DFT results

## LaIrP (space group I41md), (110) surface, 7.3 Å film
r2SCAN+D3(BJ)-ATM results
vacuum work function: 3.34 eV

## Al2NP (space group R-3m, rhombohedral), (11-20) slab, 4.7 Å slab
r2SCAN results
vacuum work function: 4.82 eV

## FeRu (space group Fd-3m, cubic), (001) slab, 5.5 Å slab
PBEsol results
remark: not the ground state
vacuum work function: 4.86 eV

## tetragonal WSi2, (001) slab, 3.9 Å slab
PBE results
vacuum work function: 4.51 eV
observed: WSi2 (I4/mmm): work function 4.7 eV (300 K)

## VSn2SSe5, two-dimensional crystal
PBE results
remark: doubtful
vacuum work function: 5.70 eV

## InBAlAs3 (space group Imm2, orthorhombic), (100) slab, 7.6 Å slab
LDA results
vacuum work function: 4.76 eV

## Mg2Cd (space group Cmcm, orthorhombic), (001) slab, 5.0 Å slab
PBE results
vacuum work function: 3.83 eV

## CoNiB2 (space group Pmc21, orthorhombic), (010) slab, 3.9 Å slab
PBE results
vacuum work function: 5.20 eV

## WMo2 (space group Cmmm), (010) surface, 13.2 Å film
LDA results
vacuum work function: 4.96 eV

## LiTaO3 (space group Cmcm, orthorhombic), (010) slab, 15.0 Å slab
PW91 results
vacuum work function: 5.38 eV

## AlCu (space group R-3m, rhombohedral), (10-10) slab, 6.4 Å slab
LDA results
vacuum work function: 4.49 eV

## Mn2Fe2Co (space group C2/m), (110) surface, 11.1 Å film
PBEsol results
vacuum work function: 4.44 eV

## Sb, (11-20) surface slab, thickness: approx. 9 Å
PBE results
vacuum work function: 4.32 eV

## ThCo2Sn2 (space group P4/nmm, tetragonal), (100) slab, 4.4 Å slab
PBEsol results
vacuum work function: 3.92 eV

## HfC, (001) surface slab, ~9 Å thick, outermost Hf replaced by Zr
PBEsol results
vacuum work function: 3.91 eV

## Mn2P2S3Te3 (space group Cm), sheet, 1 layer
PBE results
remark: doubtful
vacuum work function: 5.08 eV

## AuAgIn (space group R3m, rhombohedral), (11-20) slab, 4.7 Å slab
PBEsol results
vacuum work function: 4.66 eV

## orthorhombic NiGe (space group Pnma, orthorhombic), (100) slab, 5.2 Å slab
LDA results
vacuum work function: 4.73 eV

## ordered FeS0.5Se0.5 (space group P4mm, tetragonal), two-dimensional crystal, 2L
PBE results
remark: doubtful
vacuum work function: 4.32 eV

## ordered Hf0.5Zr0.5C (space group P4/mmm, tetragonal), (110) slab, 11.6 Å slab
PBE results
vacuum work function: 4.24 eV

## MoSiC2 (space group P3m1, trigonal), (11-20) slab, 4.7 Å slab
PBE results
vacuum work function: 4.51 eV

## IrCoGeSi (space group P21), (100) surface, 4.6 Å film
PBEsol results
vacuum work function: 4.67 eV

## FeMoSi2 (space group P21, monoclinic), (001) slab, 4.7 Å slab
PBEsol results
vacuum work function: 4.00 eV

## CoCuAl, (100) surface slab, ~7 Å thick, outermost Al replaced by Sn
r2SCAN results
remark: doubtful
vacuum work function: 4.47 eV